Computed values

Compound, Space group, Case, Functional, Remark, Result
Ge2Mg2Se3Te3, Cm, -2% (001) biaxial strain, rev-vdW-DF2, -, average volume per atom 26.5 Å3/atom
Ir7Ti, Fm-3m, -, HSE06, -, average volume per atom 14.1 Å3/atom
AuSb3O6, P2/m, at 10 GPa, r²SCAN, -, average volume per atom 13.6 Å3/atom
chalcopyrite-type zinc silicon diphosphide, -, +1.6% (001) biaxial strain, HSE06, -, out-of-plane strain normal to (001) -1.517 %
C14H4Te12, P-1, -, r2SCAN+D3(BJ)-ATM, doubtful: it includes the strain energy of another functional's geometry, formation energy 0.63 eV/atom
L11 PtCu, R-3m, -0.8% biaxial strain in the (10-10) plane, r²SCAN, -, average DOS within approximately ±0.2 eV of the Fermi level 0.393 states/eV per atom; Fermi velocity averaged over the Fermi surface 7.911 10⁵ m/s; strain energy 2.133 meV atom⁻¹; mean biaxial stress (tension positive) -2.983 GPa
Li3SbS3, R-3, +2% biaxial strain in the (0001) plane, r²SCAN, -, calculated smallest direct gap 2.550 eV
AsGeTe2Zr2, P-4m2, -, rev-vdW-DF2, without LO-TO splitting, highest phonon wavenumber at q = 0 (without LO–TO splitting) 235 cm⁻¹
CuF6InRb, P312, -, LDA, -, largest single-site spin moment (m_max) 0.740 μ_B
CuAu-ordered In0.5Ga0.5P, P-4m2, "under biaxial strain of +2.4% in the (001) plane, other dimensions fixed", PBEsol, -, lowest zone-centre optic mode frequency (negative when imaginary) 83.00 cm⁻¹
Ba2CoCuN2, Pmmm, fixed Ca2CoCuN2 cell, vdW-DF2, -, average DOS within approximately ±0.4 eV of the Fermi level 0.479 states/eV per atom
ClCoLaNb2O7, P4/mmm, -, PET-OMat-S (machine-learned potential), -, Hill shear modulus 47.92 GPa; E_Hill 128.6 GPa; single-crystal elastic constant C11 235.3 GPa; single-crystal elastic constant C12 35.44 GPa; single-crystal elastic constant C13 110.6 GPa; single-crystal elastic constant C33 263.8 GPa
Co4IrTi, F-43m, under uniaxial strain of +2.4% in the [001] direction, vdW-DF, -, net magnetization 0.96 Bohr magnetons per atom
Ag5Cu3, I4mm, -, PET-MAD-S 1.6 (machine-learned potential), -, average volume per atom 15.2 Å3/atom
BaSn2Te3, P-3m1, "P3m1 site ordering, fraction of unlike pairs = 33%", WC, doubtful: it includes the strain energy of another functional's geometry, "E − E(P-3m1 order, 33% unlike pairs) -1.934 meV atom⁻¹"
F6GaTl, R-3, fixed InGaF6 cell, PBEsol, -, electron band mass 0.55 m_e
K5HCl4, R-3m, -, HSE06, -, average volume per atom 30.4 Å3/atom
TcAgF6, R-3, -, SCAN+rVV10, "doubtful: the average over energy may be far from the value at the Fermi level itself, and can even change the other way", average DOS within approximately ±0.2 eV of the Fermi level 1.696 states/eV per atom
FeIr9V2, P4/mmm, -, PBEsol, not the ground state, net magnetization 0.28 Bohr magnetons per atom
PdRh5Ti2, I4/mmm, -, HSE06, -, average DOS within approximately ±0.2 eV of the Fermi level 0.509 states/eV per atom
Se2TeZn3, P3m1, -, HSEsol, -, calculated smallest direct gap 1.333 eV; orientationally averaged effective hole mass (harmonic average) 0.274 m_e
Co2HfP2, I4/mmm, -, MACE-MPA-0 (machine-learned potential), -, average volume per atom 12.5 Å3/atom
Pd4V5W3, Imm2, -, r²SCAN, -, mass per unit volume 11.74 g/cm3; mean nearest-neighbor separation 2.608 Å; lattice parameter along the a axis 4.349 Å; cell length b 4.349 Å; unit cell dimension c 18.43 Å
FeIr4La2Sn3, P-4m2, fixed La2FeIr4Ge3 cell, r²SCAN, -, net magnetization 0.27 Bohr magnetons per atom
C16H22Br6F2As2Sn, P-1, -, rVV10, without LO-TO splitting, highest phonon wavenumber at q = 0 (without LO–TO splitting) 3127 cm⁻¹
InNa4S8ScY2, C2/m, +3% (100) biaxial strain, HSE06, -, lowest photon energy hν with α ≥ 10 μm⁻¹ 3.482 eV; R at 589 nm 17.59 %; real refractive index (589 nm) 2.445; imaginary part of the refractive index at 589 nm 0.004; real refractive index (193 nm) 2.599; imaginary part of the refractive index at 193 nm 1.388
MgMo5S8, F-43m, fixed MgMo5Se8 cell, MACE-MPA-0 (machine-learned potential), -, longitudinal acoustic velocity (polycrystalline average) 3.504 km s⁻¹; v_t (polycrystal) 1.877 km s⁻¹; Debye temperature from elastic constants 223.8 K
F6MgV, I4/mmm, -, r²SCAN, -, lattice parameter along the a axis 5.385 Å; unit cell dimension c 7.612 Å; mass per unit volume 2.847 g/cm3; mean nearest-neighbor separation 1.859 Å
Ir7Pt, Fmm2, -1.5% uniaxial strain along [001], PBEsol, -, average DOS within approximately ±0.2 eV of the Fermi level 1.210 states/eV per atom; strain energy 5.164 meV atom⁻¹; axial stress under uniaxial loading (tensile positive) -7.924 GPa
CsO8ScSe2, P-3m1, -, PBEsol, -, imaginary part of the refractive index at 193 nm 0.680
ordered Rb0.4Na0.6Br, C2/m, under uniaxial strain of +1% in the [001] direction, r²SCAN, "doubtful: differences from other cells or methods may come from unequal k-meshes, smearings or other settings", average volume per atom 32.6 Å3/atom
AgCu3Au3In, P-6m2, -, r²SCAN, -, average volume per atom 15.9 Å3/atom